Relaxed structures from a DFT study of Ru(acac)3 adsorbed on Ru(0001) precovered with 5.0 CH3 per nm²

They can include metastable forms and reference structures, such as a clean host or a free molecule. Learned potentials proposed many of the starting structures, and made any amorphous part.

A slab (C23H45O6Ru101, net moment 0.4 μB), relaxed in rev-vdW-DF2 with the first 50 atoms held:
175
Lattice="13.5531 0 0 -6.7765 11.7373 0 0 0 30" pbc="T T F"
Ru 0 1.565 6
Ru 2.711 1.565 6
Ru 5.421 1.565 6
Ru 8.132 1.565 6
Ru 10.842 1.565 6
Ru -1.355 3.912 6
Ru 1.355 3.912 6
Ru 4.066 3.912 6
Ru 6.777 3.912 6
Ru 9.487 3.912 6
Ru -2.711 6.26 6
Ru 0 6.26 6
Ru 2.711 6.26 6
Ru 5.421 6.26 6
Ru 8.132 6.26 6
Ru -4.066 8.607 6
Ru -1.355 8.607 6
Ru 1.355 8.607 6
Ru 4.066 8.607 6
Ru 6.776 8.607 6
Ru -5.421 10.955 6
Ru -2.711 10.955 6
Ru 0 10.955 6
Ru 2.711 10.955 6
Ru 5.421 10.955 6
Ru 1.355 0.782 8.138
Ru 4.066 0.782 8.138
Ru 6.777 0.782 8.138
Ru 9.487 0.782 8.138
Ru 12.198 0.782 8.138
Ru 0 3.13 8.138
Ru 2.711 3.13 8.138
Ru 5.421 3.13 8.138
Ru 8.132 3.13 8.138
Ru 10.843 3.13 8.138
Ru -1.355 5.477 8.138
Ru 1.355 5.477 8.138
Ru 4.066 5.477 8.138
Ru 6.777 5.477 8.138
Ru 9.487 5.477 8.138
Ru -2.711 7.825 8.138
Ru 0 7.825 8.138
Ru 2.711 7.825 8.138
Ru 5.421 7.825 8.138
Ru 8.132 7.825 8.138
Ru -4.066 10.172 8.138
Ru -1.355 10.172 8.138
Ru 1.355 10.172 8.138
Ru 4.066 10.172 8.138
Ru 6.777 10.172 8.138
Ru 5.423 1.557 10.249
Ru 5.43 10.949 10.247
Ru 0.012 1.566 10.263
Ru 2.705 1.558 10.251
Ru 8.133 1.56 10.298
Ru 10.827 1.557 10.27
Ru -1.35 3.931 10.268
Ru 1.359 3.915 10.251
Ru 4.076 3.903 10.264
Ru 6.778 3.927 10.287
Ru 9.486 3.917 10.268
Ru -2.702 6.249 10.275
Ru -0.002 6.257 10.274
Ru 2.711 6.264 10.27
Ru 5.433 6.275 10.269
Ru 8.117 6.252 10.261
Ru -4.065 8.616 10.267
Ru -1.348 8.609 10.275
Ru 1.351 8.613 10.271
Ru 4.069 8.597 10.278
Ru 6.747 8.601 10.281
Ru -2.701 10.944 10.271
Ru -5.423 10.952 10.253
Ru 0 10.951 10.279
Ru 2.705 10.962 10.298
Ru 1.38 0.759 12.339
Ru 4.086 0.794 12.33
Ru 6.732 0.781 12.344
Ru 12.212 0.824 12.302
Ru -0.018 3.096 12.323
Ru 2.7 3.149 12.319
Ru 5.431 3.079 12.331
Ru 10.903 3.118 12.31
Ru 8.141 3.154 12.346
Ru 1.381 5.434 12.328
Ru 4.039 5.441 12.308
Ru 9.477 5.526 12.335
Ru -2.755 7.811 12.322
Ru -0.013 7.811 12.323
Ru 8.14 7.798 12.323
Ru -4.089 10.201 12.333
Ru 4.122 10.217 12.321
Ru 6.823 10.209 12.339
Ru 9.464 0.8 12.387
Ru -1.348 5.481 12.402
Ru 6.712 5.479 12.402
Ru 2.688 7.798 12.4
Ru -1.37 10.137 12.39
Ru 1.376 10.161 12.366
Ru 5.389 7.92 12.451
C -1.246 2.258 14.023
C 9.426 7.083 14.049
C 5.36 1.51 14.071
H 9.093 3.59 14.058
C 2.683 4.522 14.073
C -5.422 11.012 14.077
H 4.431 0.989 14.437
H 8.499 7.588 14.438
C 2.131 8.395 14.428
O 1.811 9.757 14.406
O 4.446 10.097 14.379
H 1.402 0.328 14.471
H 6.209 0.941 14.53
H 12.277 1.218 14.451
H 5.333 2.518 14.545
H 7.588 2.59 14.503
H -0.334 2.745 14.461
H 11.441 2.796 14.472
H 2.651 3.461 14.452
H 1.778 5.007 14.504
H 3.578 4.983 14.537
C 6.377 5.311 14.519
H 9.422 6.057 14.495
H -3.263 7.621 14.504
H 0.081 7.642 14.54
C 3.486 7.912 14.501
C 4.729 8.705 14.473
C -1.472 10.001 14.546
H -4.548 10.478 14.526
H 7.211 10.566 14.524
O 9.479 0.83 14.634
C -1.399 5.429 14.559
H 5.489 5.87 14.832
C 8.54 3.004 14.888
H 6.254 4.28 14.875
H -2.253 4.827 14.911
H -1.63 8.978 14.917
H -0.511 10.364 14.941
H -2.291 10.627 14.931
H -0.48 4.979 14.965
H 7.248 5.753 15.031
H -1.505 6.435 14.988
H 3.583 6.932 14.973
C 1.026 7.651 15.129
H 6.774 8.664 15.239
C 9.396 1.909 15.386
H 1.285 6.612 15.355
H 8.321 3.762 15.648
C 5.75 8.462 15.577
Ru 2.984 10.804 15.677
H 5.712 7.433 15.952
H 0.776 8.177 16.067
H 5.515 9.137 16.416
C 10.095 2.112 16.579
O 1.378 11.485 16.661
O 3.177 9.201 16.879
H 10.018 3.115 17.002
O 4.179 11.679 17.03
C 10.918 1.203 17.266
H -1.199 11.399 17.468
C 0.87 10.931 17.705
C 2.476 9.017 17.94
H -0.684 1.668 18.004
H 2.754 6.899 18.118
C -0.394 11.584 18.197
H 6.524 0.936 18.257
C 11.827 1.682 18.364
C 1.384 9.798 18.356
H 11.587 2.705 18.679
C 2.88 7.802 18.736
H 3.946 7.868 18.997
H 11.769 1.002 19.225
H -0.707 11.199 19.175
H 0.864 9.472 19.256
H 2.288 7.691 19.652
